Relaxed structures from a DFT study of interstitial Cu at the In core of the 90° Shockley partial in InP (F-43m)

They can include metastable forms and reference structures, such as a clean host or a free molecule. Learned potentials proposed many of the starting structures, and made any amorphous part.

The defect in the dipole's cell (CuIn288P288, charge -1), relaxed in r2SCAN:
577
Lattice="20.4103 -20.5032 0.021 22.9027 20.5032 -0.0398 0 0 16.707" pbc="T T T"
P 21.229 -17.517 0.042
In 23.613 -16.648 0.029
P 16.283 -14.089 0.032
P 23.514 -14.09 0.017
In 18.699 -13.238 0.025
P 11.415 -10.669 0.034
P 18.675 -10.674 0.014
In 13.84 -9.807 0.012
In 21.088 -9.82 0.007
P 21.135 -7.259 0
In 8.944 -6.385 0.023
In 30.713 -6.425 -0.001
P 37.695 -3.918 0.012
P 8.842 -3.828 0.019
In 3.97 -2.989 0.028
P 39.782 -0.448 -0.001
In 8.173 0.402 0.023
P 36.893 2.936 0.032
P 15 3.138 -0.005
In 17.391 3.921 -0.008
In 39.3 3.85 0.013
P 24.599 6.427 -0.015
P 31.887 6.355 0.024
P 17.441 6.457 -0.005
In 34.31 7.246 0.007
In 19.835 7.299 -0.01
In 27.024 7.265 -0.011
P 19.836 9.846 0
P 27.05 9.827 -0.006
In 15.042 10.636 0.014
In 22.237 10.695 -0.005
In 29.472 10.675 0.004
P 22.184 13.247 0.003
P 29.435 13.24 -0.009
In 17.393 14.043 -0.002
In 24.588 14.098 -0.005
P 24.466 16.652 -0.003
In 19.644 17.497 0
P 3.58 -0.446 0.089
In 1.171 0.435 0.071
In 14.761 0.62 0.15
In 31.89 3.768 0.064
P 15.006 13.178 0.056
In 33.208 -3.079 0.222
P 33.952 -0.612 0.838
In 12.214 0.5 1.174
P 35.977 -0.616 1.81
P 12.745 -3.715 1.938
P 30 -0.494 1.916
In 12.67 -6.305 2.039
P 27.219 -3.861 2.043
In 29.621 -3.037 2.043
P 22.944 -0.422 2.041
In 25.389 0.45 1.958
P 25.71 2.997 2.041
In 28.173 3.818 2.041
In 6.731 3.918 2.047
In 9.06 7.286 2.032
P 17.632 -17.509 2.133
In 20.034 -16.648 2.128
P 19.913 -14.092 2.112
P 27.077 -14.045 2.075
In 15.025 -13.276 2.119
In 22.314 -13.237 2.103
P 15.034 -10.691 2.106
P 22.284 -10.68 2.093
P 29.449 -10.68 2.073
In 31.862 -9.899 2.076
In 10.215 -9.772 2.126
In 17.459 -9.83 2.104
In 24.681 -9.813 2.088
P 31.846 -7.369 2.07
P 17.514 -7.26 2.102
P 24.717 -7.26 2.077
P 10.231 -7.181 2.109
In 19.94 -6.406 2.089
In 27.12 -6.417 2.068
P 5.228 -3.824 2.128
P 20.094 -3.843 2.087
In 36.515 -3.125 2.117
In 22.519 -2.962 2.06
In 7.644 -2.923 2.146
In 15.278 -2.945 2.058
P 15.952 -0.457 2.123
In 4.791 0.435 2.15
In 18.323 0.436 2.105
In 40.862 0.443 2.111
P 4.384 2.979 2.093
P 11.361 2.974 2.059
P 18.512 2.993 2.079
In 35.545 3.704 2.099
In 13.76 3.89 2.088
In 20.909 3.87 2.076
P 35.505 6.311 2.086
P 13.823 6.43 2.082
P 21.004 6.425 2.082
P 28.245 6.39 2.068
In 30.68 7.238 2.114
In 16.231 7.252 2.086
In 23.411 7.285 2.08
P 16.237 9.796 2.099
P 23.435 9.842 2.087
P 30.704 9.822 2.093
In 18.626 10.673 2.093
In 25.849 10.695 2.086
P 18.574 13.223 2.105
P 25.812 13.256 2.089
In 20.963 14.09 2.091
In 28.228 14.118 2.088
P 20.834 16.643 2.096
In 23.221 17.509 2.081
P 22.866 20.058 2.088
In 34.23 -6.543 2.193
P 7.24 -0.381 2.239
P 33.025 2.882 2.21
P 34.168 -4.014 2.344
In 32.317 0.403 2.519
Cu 10.849 1.123 3.306
P 12.374 -0.465 3.877
In 28.82 0.42 3.978
P 30.627 -4.086 4.111
P 23.671 -3.845 4.146
In 26.078 -2.984 4.126
In 11.615 -2.927 4.106
P 26.43 -0.439 4.097
P 39.567 -0.436 4.116
In 37.071 0.407 4.119
P 14.931 2.977 4.149
In 24.518 3.857 4.141
P 10.258 6.52 4.136
P 21.229 -17.521 4.214
In 23.62 -16.656 4.205
P 16.272 -14.11 4.202
P 23.502 -14.103 4.193
In 18.688 -13.254 4.197
In 25.89 -13.24 4.182
P 11.42 -10.684 4.205
P 18.672 -10.69 4.187
P 25.847 -10.693 4.175
In 28.246 -9.872 4.165
In 13.832 -9.779 4.185
In 21.083 -9.833 4.181
P 21.133 -7.274 4.171
P 28.239 -7.335 4.158
P 13.861 -7.188 4.158
In 30.656 -6.602 4.163
In 16.311 -6.372 4.186
In 23.537 -6.401 4.161
In 9.029 -6.261 4.204
P 37.67 -3.876 4.245
P 16.433 -3.804 4.187
P 9.059 -3.648 4.204
In 3.938 -2.989 4.203
In 18.905 -2.966 4.171
P 3.555 -0.444 4.194
P 19.377 -0.434 4.234
In 1.137 0.43 4.2
In 14.764 0.418 4.182
In 21.809 0.444 4.165
P 29.354 2.941 4.15
P 22.092 2.995 4.156
P 36.846 2.963 4.175
P 7.83 3.161 4.181
In 17.327 3.848 4.162
In 39.279 3.827 4.167
In 10.211 3.999 4.179
P 17.407 6.401 4.176
P 24.62 6.42 4.158
P 31.874 6.361 4.224
In 34.311 7.225 4.18
In 12.667 7.297 4.167
In 19.804 7.271 4.17
In 27.045 7.272 4.16
P 12.646 9.826 4.162
P 19.819 9.825 4.182
P 27.082 9.844 4.167
In 15.056 10.621 4.197
In 22.22 10.688 4.175
In 29.504 10.722 4.179
P 15.025 13.149 4.239
P 22.169 13.243 4.182
P 29.509 13.307 4.169
In 17.382 14.077 4.199
In 24.572 14.096 4.173
P 24.44 16.651 4.173
In 19.616 17.526 4.172
In 8.421 0.664 4.296
In 31.848 3.781 4.288
In 32.923 -3.145 4.411
P 32.203 -0.656 4.925
P 30.165 -0.668 5.856
In 11.004 0.587 5.852
In 27.097 -6.456 6.248
P 20.104 -3.85 6.248
P 27.158 -3.905 6.223
In 29.559 -3.157 6.183
In 22.529 -2.975 6.244
P 36.056 -0.453 6.25
P 7.103 -0.392 6.244
P 22.958 -0.438 6.249
In 40.782 0.424 6.231
In 25.37 0.454 6.228
P 25.697 3 6.238
P 11.434 3.084 6.222
In 28.147 3.839 6.228
In 20.9 3.852 6.241
P 13.842 6.431 6.244
In 9.057 7.296 6.243
In 23.41 7.273 6.245
P 22.839 20.075 6.232
P 17.595 -17.519 6.3
In 20.006 -16.668 6.296
P 19.896 -14.108 6.289
P 27.073 -14.037 6.293
In 22.299 -13.253 6.282
In 15.064 -13.239 6.293
P 15.05 -10.665 6.269
P 22.269 -10.694 6.273
P 29.444 -10.673 6.262
In 31.854 -9.88 6.277
In 10.221 -9.785 6.296
In 17.474 -9.823 6.274
In 24.665 -9.828 6.261
P 31.834 -7.352 6.276
P 17.527 -7.259 6.259
P 24.692 -7.278 6.253
P 10.233 -7.192 6.29
In 34.226 -6.525 6.336
In 19.951 -6.407 6.26
In 12.673 -6.323 6.273
P 5.219 -3.833 6.278
P 12.751 -3.732 6.272
In 36.445 -2.987 6.319
In 7.628 -2.915 6.267
In 15.257 -2.919 6.3
In 4.696 0.435 6.278
In 18.137 0.438 6.303
P 4.373 2.985 6.282
P 18.489 2.984 6.253
In 35.63 3.818 6.304
In 6.719 3.928 6.301
In 13.838 3.886 6.252
P 21.001 6.412 6.252
P 28.24 6.404 6.254
P 35.553 6.392 6.271
In 16.239 7.268 6.27
In 30.674 7.253 6.305
P 16.241 9.811 6.292
P 23.436 9.832 6.256
P 30.703 9.832 6.274
In 18.627 10.688 6.271
In 25.85 10.684 6.254
P 18.571 13.238 6.289
P 25.81 13.247 6.254
In 20.957 14.112 6.266
In 28.224 14.11 6.251
P 20.82 16.666 6.266
In 23.208 17.527 6.255
P 34.149 -4.006 6.422
P 15.671 -0.38 6.409
P 33.193 2.966 6.362
In 33.632 0.452 6.695
P 10.538 -0.48 8.094
In 29.186 0.398 8.14
P 26.661 -0.441 8.227
P 28.258 -7.301 8.344
P 13.896 -7.243 8.337
In 23.542 -6.398 8.348
P 30.658 -3.964 8.316
P 16.488 -3.847 8.343
P 23.69 -3.838 8.334
In 11.282 -2.961 8.268
In 18.934 -2.987 8.343
In 26.104 -2.962 8.32
P 19.374 -0.452 8.335
P 39.677 -0.434 8.347
In 21.78 0.446 8.317
P 7.93 3.011 8.345
P 22.077 2.995 8.333
P 29.412 2.953 8.284
In 10.29 3.924 8.335
In 17.39 3.917 8.348
In 24.502 3.864 8.326
P 24.604 6.42 8.339
P 10.257 6.461 8.319
In 12.662 7.269 8.333
In 19.838 7.303 8.343
In 27.03 7.258 8.345
P 12.652 9.802 8.333
P 27.055 9.822 8.348
In 22.238 10.705 8.344
P 29.44 13.241 8.348
P 22.183 13.259 8.346
In 24.587 14.109 8.341
P 24.463 16.664 8.333
P 21.213 -17.527 8.384
In 23.598 -16.66 8.386
P 16.275 -14.105 8.385
P 23.501 -14.102 8.371
In 18.688 -13.248 8.38
In 25.875 -13.195 8.367
P 11.419 -10.685 8.39
P 18.671 -10.683 8.367
P 25.85 -10.656 8.356
In 13.842 -9.817 8.367
In 21.083 -9.827 8.362
In 28.255 -9.839 8.35
P 21.132 -7.265 8.354
In 30.66 -6.493 8.357
In 8.949 -6.382 8.378
In 16.334 -6.404 8.353
P 37.634 -3.851 8.409
P 8.854 -3.82 8.373
In 3.968 -2.978 8.374
P 3.59 -0.433 8.396
In 37.199 0.341 8.433
In 1.148 0.424 8.359
In 8.156 0.444 8.392
P 36.863 2.926 8.374
P 15.014 3.112 8.35
In 31.897 3.76 8.441
In 39.265 3.827 8.362
P 31.89 6.349 8.388
P 17.447 6.456 8.355
In 34.32 7.223 8.376
P 19.84 9.85 8.353
In 15.042 10.661 8.378
In 29.476 10.674 8.365
P 14.991 13.199 8.424
In 17.358 14.11 8.369
In 19.595 17.525 8.354
In 33.007 -3.06 8.494
In 14.561 0.601 8.537
P 33.665 -0.703 8.878
In 12.08 0.6 9.817
P 12.761 -3.736 10.29
In 25.417 0.438 10.315
P 27.082 -14.048 10.433
P 22.279 -10.685 10.449
P 29.454 -10.672 10.432
In 31.867 -9.879 10.437
In 24.674 -9.817 10.45
P 31.857 -7.351 10.428
P 24.707 -7.266 10.438
In 19.943 -6.406 10.444
In 27.11 -6.426 10.432
In 12.672 -6.319 10.391
P 27.2 -3.874 10.416
P 20.101 -3.845 10.441
In 22.528 -2.964 10.419
In 29.599 -3.042 10.412
In 15.285 -2.932 10.407
P 29.99 -0.51 10.35
P 22.963 -0.426 10.391
In 18.287 0.433 10.444
In 40.878 0.431 10.419
P 4.389 2.98 10.444
P 11.431 3.031 10.4
P 18.513 2.989 10.433
P 25.72 2.988 10.398
In 28.187 3.803 10.398
In 6.742 3.912 10.411
In 20.908 3.865 10.426
In 13.79 3.952 10.41
P 21.007 6.421 10.431
P 28.251 6.379 10.423
P 13.846 6.481 10.437
In 9.064 7.296 10.403
In 16.249 7.284 10.441
In 23.411 7.286 10.428
P 23.436 9.844 10.434
In 18.632 10.695 10.44
In 25.848 10.697 10.435
P 18.575 13.241 10.442
P 25.811 13.259 10.434
In 20.963 14.103 10.435
In 28.226 14.121 10.44
P 20.835 16.651 10.425
In 23.22 17.513 10.419
P 22.891 20.062 10.403
P 17.618 -17.516 10.48
In 20.017 -16.658 10.473
P 19.911 -14.099 10.463
In 15.023 -13.287 10.476
In 22.31 -13.243 10.458
P 15.037 -10.699 10.46
In 10.216 -9.779 10.479
In 17.459 -9.833 10.457
P 17.517 -7.263 10.454
P 10.231 -7.186 10.464
In 34.222 -6.436 10.545
P 5.226 -3.82 10.473
In 7.646 -2.924 10.501
In 36.485 -2.877 10.503
P 15.914 -0.443 10.454
P 36.036 -0.397 10.544
In 4.778 0.434 10.492
In 35.579 3.651 10.491
P 35.515 6.281 10.452
In 30.69 7.22 10.482
P 16.245 9.824 10.457
P 30.707 9.81 10.452
P 34.152 -3.911 10.625
P 7.232 -0.382 10.593
P 33.057 2.835 10.561
In 32.402 0.314 10.78
P 12.343 -0.439 12.189
In 11.641 -2.901 12.442
In 28.825 0.422 12.377
In 37.423 0.412 12.438
P 23.506 -14.103 12.546
In 25.896 -13.241 12.539
P 18.68 -10.678 12.542
P 25.855 -10.692 12.532
In 28.254 -9.868 12.526
In 13.832 -9.785 12.536
In 21.09 -9.825 12.537
P 21.136 -7.267 12.529
P 28.251 -7.33 12.518
P 13.862 -7.196 12.51
In 30.666 -6.581 12.516
In 16.31 -6.376 12.535
In 23.54 -6.395 12.523
P 30.652 -4.066 12.477
P 37.704 -3.866 12.539
P 16.435 -3.809 12.535
P 23.677 -3.841 12.513
In 18.903 -2.968 12.521
In 26.086 -2.983 12.502
P 3.551 -0.45 12.535
P 26.433 -0.439 12.474
In 1.142 0.432 12.53
In 14.73 0.409 12.527
In 21.808 0.444 12.502
P 29.366 2.941 12.517
P 14.928 2.977 12.48
P 22.091 2.996 12.507
P 7.874 3.115 12.513
In 17.319 3.844 12.51
In 10.266 3.944 12.498
In 24.517 3.858 12.488
In 39.304 3.853 12.532
P 17.411 6.399 12.525
P 24.619 6.422 12.507
P 10.264 6.482 12.487
In 34.317 7.215 12.528
In 12.659 7.302 12.523
In 19.806 7.268 12.517
In 27.043 7.275 12.504
P 12.648 9.835 12.521
P 19.823 9.821 12.523
P 27.08 9.847 12.516
In 15.05 10.656 12.546
In 22.221 10.687 12.522
In 29.504 10.724 12.529
P 22.17 13.24 12.523
P 29.508 13.309 12.52
In 17.391 14.098 12.536
In 24.571 14.094 12.52
P 24.438 16.648 12.514
In 19.66 17.522 12.53
P 21.222 -17.52 12.562
In 23.613 -16.658 12.554
P 16.295 -14.088 12.559
In 18.705 -13.238 12.55
P 11.42 -10.691 12.559
In 9.028 -6.249 12.554
P 9.067 -3.637 12.557
In 3.935 -2.994 12.551
P 19.38 -0.437 12.56
P 39.847 -0.434 12.568
P 36.91 2.962 12.578
In 31.885 3.717 12.643
P 31.889 6.318 12.585
P 15.023 13.19 12.578
In 32.955 -3.105 12.733
In 8.345 0.596 12.712
P 32.292 -0.62 13.366
In 10.837 0.579 13.941
P 30.223 -0.631 14.248
In 29.613 -3.116 14.549
P 36.253 -0.463 14.536
P 19.913 -14.091 14.644
P 27.083 -14.06 14.639
In 15.073 -13.228 14.642
In 22.314 -13.24 14.635
P 15.052 -10.656 14.625
P 22.281 -10.682 14.627
P 29.458 -10.685 14.617
In 31.861 -9.866 14.634
In 10.217 -9.779 14.641
In 17.476 -9.817 14.627
In 24.678 -9.815 14.615
P 17.526 -7.255 14.613
P 24.711 -7.264 14.61
P 31.856 -7.33 14.63
P 10.229 -7.187 14.639
In 19.949 -6.403 14.615
In 27.117 -6.437 14.605
In 12.671 -6.32 14.619
P 27.208 -3.886 14.592
P 5.202 -3.85 14.63
P 20.097 -3.847 14.603
P 12.747 -3.732 14.618
In 22.521 -2.97 14.599
In 36.537 -3.011 14.626
In 7.61 -2.929 14.62
In 15.253 -2.938 14.647
P 22.937 -0.432 14.599
In 18.169 0.437 14.632
In 25.34 0.467 14.575
In 40.966 0.454 14.64
P 4.371 2.982 14.628
P 11.429 3.013 14.56
P 18.486 2.985 14.604
P 25.692 3.01 14.59
In 6.734 3.896 14.619
In 13.811 3.862 14.573
In 20.897 3.853 14.591
In 28.141 3.858 14.569
P 13.838 6.413 14.591
P 20.998 6.412 14.604
P 28.235 6.419 14.604
P 35.56 6.407 14.631
In 30.677 7.249 14.641
In 9.071 7.273 14.591
In 16.231 7.263 14.611
In 23.407 7.272 14.595
P 16.238 9.808 14.63
P 23.43 9.831 14.607
P 30.702 9.829 14.622
In 18.631 10.67 14.613
In 25.844 10.68 14.605
P 18.587 13.216 14.614
P 25.8 13.24 14.606
In 20.973 14.092 14.62
In 28.213 14.099 14.601
P 20.854 16.642 14.62
In 23.237 17.515 14.616
P 22.965 20.07 14.626
P 17.628 -17.507 14.67
In 20.029 -16.65 14.657
In 34.247 -6.492 14.688
P 7 -0.436 14.65
P 15.715 -0.402 14.719
In 4.629 0.424 14.657
In 35.676 3.84 14.651
P 34.206 -3.953 14.765
P 33.251 2.922 14.752
In 33.921 0.432 15.064
P 10.542 -0.492 16.29
In 29.123 0.436 16.456
In 11.261 -2.952 16.601
P 26.626 -0.425 16.576
In 37.379 0.391 16.616
P 29.399 2.978 16.63
In 10.24 3.864 16.641
In 25.891 -13.186 16.706
P 25.875 -10.64 16.704
In 28.281 -9.81 16.695
P 28.309 -7.26 16.694
P 13.891 -7.232 16.691
In 16.331 -6.404 16.707
In 23.545 -6.392 16.698
P 30.796 -3.865 16.677
P 16.482 -3.846 16.699
P 23.691 -3.832 16.685
In 18.928 -2.984 16.697
In 26.103 -2.953 16.663
P 19.372 -0.45 16.687
In 21.773 0.453 16.67
P 7.891 2.971 16.692
P 22.072 3.001 16.686
In 24.495 3.872 16.675
P 10.259 6.411 16.673
In 12.656 7.241 16.679
P 12.65 9.779 16.684
